| Formula | Space group | Case | Functional | Remark | Result |
|---|---|---|---|---|---|
| splitting of surface-bound SiHCl into surface-bound SiH and one chlorine adatom on the molybdenum/silicon-terminated (110) face of tetragonal MoSi2 | - | - | rev-vdW-DF2 | - | stretched Si-Cl bond length in the TS geometry (bond breaking) 2.56 Å; imaginary frequency of the transition state (magnitude, rigid slab) 44 1/cm; total net Bader charge of the adsorbed species in the TS geometry -0.61 e; ΔE_ZPE‡ for the forward reaction 0.01 eV |
| C3H7NO2S in an aqueous medium | - | singlet, protonated at amine N and thiol S; ligand, in any protonation state: L-cysteinate | B3LYP-D4/C-PCM with no outer waters | - | maximum harmonic vibrational wavenumber 3489 1/cm |
| RhAl(110) / SiO2(0001) α-quartz (O-terminated) coincidence interface containing interstitial C | - | area per solute 1.25 nm², supercell with 10:6 surface cells, rotation angle 0°, in-plane strains in SiO2 of 0.9% and -1.1% | RPBE | the same calculation in r2SCAN missed its lab check; an idealized interface, with no sites tried inside the SiO2; the partner has distorted; the conductor would break within itself first; the fracture surfaces are metastable; the bare oxygen-rich face may have a lower form | effect of solute on work of separation, per solute atom, Rice-Wang (positive = cohesion-enhancing, negative = embrittling), RhAl-side fracture surface carrying the solute 0.15 eV |
| gas-phase dissociative electron attachment e⁻ + AsH2(NEtMe) → AsH2 + NEtMe⁻ | - | - | CCSD(T)//ωB97X-D3(BJ) | not checked against measurements | reaction threshold energy from thermochemistry at 0 K 1.64 eV |
| process e⁻ + RhBr(CO) → RhBr⁻ + CO (DEA, gas phase) | - | - | CCSD(T)//ωB97X-D3(BJ) | not checked against measurements; spin-contaminated | reaction threshold energy from thermochemistry at 0 K 0.23 eV |
| polar orthorhombic (Pca21) Hf0.5Zr0.5O2 with Ce on 6.25% of the cation sites | - | clamped to the polar phase's (001) plane at +1% biaxial strain, in its own lowest orientation, one quasi-random Hf15Zr15Ce2O64 cell | PBEsol | not checked against measurements | min(a_pc, b_pc, c_pc) 5.032 Å; intermediate pseudo-cubic cell parameter 5.112 Å; max(a_pc, b_pc, c_pc) 5.313 Å |
| CoSi | #198 | fluorine trapped by the cobalt vacancy, F coordinated by 1 Si | r2SCAN | - | lowest of the three local vibrational mode energies of F (host atoms fixed) 23 meV; F LVM energy (middle of 3 modes, fixed host) 29 meV; energy of the highest of the three local vibrational modes of F in a frozen host lattice 54 meV |
| W(110) (clean surface) | - | reaction HfCl4 → HfCl3* + Cl* at a full inhibitor layer of isopropanol (bound by iPrOH → C3H7O* + ½ H2; 4.0 per nm²), less one molecule per cell,, 1.48 nm² supercell, gas pressure 10 Pa | transition-state theory on rev-vdW-DF2//r2SCAN+rVV10 | not checked against measurements; an unconfirmed saddle; with estimated vibrations | log10(r_net / s⁻¹) per site at 150 °C, competing reactions neglected 4.2; log10(r_net / s⁻¹) per site at 250 °C, competing reactions neglected 4.1; log10(r_net / s⁻¹) per site at 350 °C, competing reactions neglected 3.5 |